First-principles data

WC predicts that Sr₂TiRuO₆ (#127) (-2% biaxial strain in the (001) plane) has a computed E_gap of 0.00 eV.